Computed values

formula  system  functional  remark  result
amorphous phase of InGaZnO4 (3 K/ps quench)  In atom (bonded to 5 O; to 6 O without the defect; 2.96 Å from the defect) at interstitial H (charge +1; as a hydroxyl; nearest metals Ga at 2.5 Å, Ga at 2.5 Å, In at 2.7 Å, In at 2.7 Å and In at 3.0 Å)  LAK on r²SCAN geometries  such values missed their lab check, which had only other elements; a learned potential made the glass  nuclear quadrupole interaction constant C_Q(¹¹⁵In) -304 MHz
amorphous In-Ga-Zn-O (In:Ga:Zn = 4:2:3)  In atom (bonded to 4 O and 1 H; to 5 O without the defect; 2.06 Å from the defect) at an O vacancy holding one H (charge +1; as H on metal; the missing O was bonded to 2 In and 1 Zn; nearest metals In at 2.0 Å, Zn at 2.1 Å, In at 2.1 Å, Ga at 3.5 Å and In at 3.5 Å)  HSE06 on r²SCAN geometries  such values missed their lab check, which had only other elements; a learned potential made the glass  nuclear quadrupole interaction constant C_Q(¹¹⁵In) 168 MHz
non-crystalline In2O3  In atom (with a share of the trapped electrons; neighbours O at 2.06, 2.07, 2.19 and 2.23 Å; nearest metal In at 2.99 Å; 3.21 Å from the defect) at interstitial H (charge -1; as a hydroxyl; nearest metals In at 2.6 Å, In at 2.7 Å, In at 2.7 Å, In at 3.2 Å and In at 3.2 Å)  HSE06 on r²SCAN geometries  such values missed their lab check, which had only other elements; a learned potential made the glass; it may ionize in a larger cell; metals trap two of the electrons, and in HSE06 such forms are almost never as stable as charge +1; includes a lasting rearrangement of the glass  nuclear quadrupole interaction constant C_Q(¹¹⁵In) -230 MHz; quadrupolar asymmetry parameter ηQ 0.55
amorphous In-Ga-Zn-O (In:Ga:Zn = 2:1:1)  In atom (bonded to 5 O; to 4 O without the defect; 3.80 Å from the defect) at an O vacancy holding two H (charge +2; as one H on metal and a hydroxyl; the missing O was bonded to 3 In; nearest metals In at 1.9 Å, In at 2.1 Å, In at 2.3 Å, In at 3.1 Å and Ga at 3.3 Å)  HSE06 on r²SCAN geometries  such values missed their lab check, which had only other elements; a learned potential made the glass  nuclear quadrupole interaction constant C_Q(¹¹⁵In) 137 MHz
amorphous In-Ga-Zn-O (In:Ga:Zn = 2:1:2)  In atom (bonded to 5 O; to 6 O without the defect; 2.37 Å from the defect) at an O vacancy (charge +2; the missing O was bonded to 2 In, 1 Ga and 1 Zn; nearest metals Zn at 1.9 Å, Ga at 2.0 Å, In at 2.4 Å, In at 2.6 Å and Ga at 3.3 Å)  HSE06 on r²SCAN geometries  such values missed their lab check, which had only other elements; a learned potential made the glass  nuclear quadrupole interaction constant C_Q(¹¹⁵In) 326 MHz
non-crystalline In-Zn oxide of metal composition In:Zn = 1:2  In atom (bonded to 6 O; 3.08 Å from the defect) at interstitial H (charge -1; as H on metal; nearest metals Zn at 1.6 Å, In at 2.3 Å, In at 2.5 Å, Zn at 2.8 Å and In at 3.1 Å)  LAK on r²SCAN geometries  such values missed their lab check, which had only other elements; a learned potential made the glass; the structure isn't a minimum in HSE06; usually not the lowest form at this charge; includes a lasting rearrangement of the glass  nuclear quadrupole interaction constant C_Q(¹¹⁵In) -171 MHz
amorphous In-Ga-Zn oxide (In:Ga:Zn = 10:1:1)  In atom (bonded to 5 O; 3.62 Å from the defect) at an O vacancy holding one H (charge -1; as H on metal; the missing O was bonded to 2 In and 1 Ga; nearest metals Ga at 2.0 Å, In at 2.7 Å, In at 3.0 Å, In at 3.1 Å and In at 3.4 Å)  LAK on r²SCAN geometries  such values missed their lab check, which had only other elements; a learned potential made the glass; it may ionize in a larger cell; metals trap two of the electrons, and in HSE06 such forms are almost never as stable as charge +1; includes a lasting rearrangement of the glass  nuclear quadrupole interaction constant C_Q(¹¹⁵In) 156 MHz
non-crystalline In-Ga oxide of metal composition In:Ga = 3:1  In atom (bonded to 5 O; 3.67 Å from the defect) at an O vacancy (charge +2; the missing O was bonded to 4 In; nearest metals In at 2.0 Å, In at 2.2 Å, In at 2.3 Å, In at 3.0 Å and Ga at 3.2 Å)  HSE06 on r²SCAN geometries  such values missed their lab check, which had only other elements; a learned potential made the glass  nuclear quadrupole interaction constant C_Q(¹¹⁵In) -192 MHz
amorphous In-Ga-Zn oxide (In:Ga:Zn = 3:1:2)  In atom (with a share of the trapped electrons; neighbours O at 2.15, 2.21, 2.21 and 2.25 Å; nearest metal In at 3.01 Å; 1.31 Å from the defect) at an O vacancy (charge 0; the missing O was bonded to 3 In; nearest metals In at 1.3 Å, In at 1.9 Å, In at 2.6 Å, In at 3.6 Å and Zn at 3.8 Å)  r2SCAN  such values missed their lab check, which had only other elements; a learned potential made the glass  nuclear quadrupole interaction constant C_Q(¹¹⁵In) 110 MHz; quadrupolar asymmetry parameter ηQ 0.57
amorphous In-Ga-Zn-O (In:Ga:Zn = 3:1:1)  In atom (bonded to 5 O; 3.46 Å from the defect) at an O vacancy holding two H (charge 0; as two H on metals; the missing O was bonded to 3 In; nearest metals In at 2.0 Å, In at 2.2 Å, In at 2.5 Å, Zn at 2.6 Å and In at 3.6 Å)  HSE06 on r²SCAN geometries  such values missed their lab check, which had only other elements; a learned potential made the glass  nuclear quadrupole interaction constant C_Q(¹¹⁵In) -331 MHz
amorphous In-Ga-Zn-O (In:Ga:Zn = 1:2:1)  In atom (neighbours O at 2.03, 2.12, 2.14, 2.16, 2.26 and 2.59 Å; nearest metal Ga at 3.24 Å; 2.59 Å from the defect) at interstitial H (charge +1; as a hydroxyl; nearest metals In at 2.5 Å, Ga at 2.5 Å, In at 2.6 Å, Ga at 3.0 Å and Ga at 3.0 Å)  HSE06 on r²SCAN geometries  such values missed their lab check, which had only other elements; a learned potential made the glass; includes a lasting rearrangement of the glass  nuclear quadrupole interaction constant C_Q(¹¹⁵In) -290 MHz; quadrupolar asymmetry parameter ηQ 0.55
amorphous In-Ga-Zn-O (In:Ga:Zn = 3:2:1)  In atom (bonded to 6 O at 2.11 to 2.57 Å), pristine, quenched model 2  LAK on r²SCAN geometries  such values missed their lab check, which had only other elements; a learned potential made the glass  nuclear quadrupole interaction constant C_Q(¹¹⁵In) 282 MHz
amorphous In-Ga-Zn oxide (In:Ga:Zn = 4:1:1)  In atom (bonded to 6 O; to 5 O without the defect; 2.70 Å from the defect) at interstitial H (charge +1; as a hydroxyl; nearest metals In at 2.7 Å, In at 2.8 Å, In at 2.9 Å, In at 3.0 Å and In at 3.1 Å)  HSE06 on r²SCAN geometries  such values missed their lab check, which had only other elements; a learned potential made the glass; includes a lasting rearrangement of the glass  nuclear quadrupole interaction constant C_Q(¹¹⁵In) -284 MHz
amorphous In-Ga-Zn-O (In:Ga:Zn = 2:2:1)  In atom (bonded to 5 O at 2.05 to 2.30 Å), pristine, quenched model 5  r²SCAN with semicore states  such values missed their lab check, which had only other elements; a learned potential made the glass  nuclear quadrupole interaction constant C_Q(¹¹⁵In) -187 MHz